Calculated properties

| Compound | Symmetry | Functional | Remark | Energy per atom referenced to the Imm2-ordered phase with 62% unlike pairs [meV per atom] |
|---|---|---|---|---|
| CNTa$_{2}$ | P$\bar{6}$m2 | optB88-vdW | doubtful: it includes the strain energy of another functional's geometry | -6.337 |